Calculated properties

When Cl migration by the interstitial mechanism in ZrSiO4 (I41/amd) (path: the lowest for long-range travel along one line, charge +1) is calculated with DFT (PBEsol) (remark: a rival form or path lies close; not checked against measurements), the migration volume (positive if pressure raises the barrier) is 3.3 Å³, the slope of the migration barrier with tensile biaxial strain in the (001) plane is -112 meV/%, the slope of the migration barrier with tensile strain under uniaxial stress along [100] (minimum over orientations) is -168 meV/% and the slope of the migration barrier with tensile strain under uniaxial stress along [100] (maximum over orientations) is 62 meV/%.